Computed values

[DFT (r2SCAN)] (10-11)-oriented kagome Fe3Sn2 surface: γ_surf = 1.06 J/m²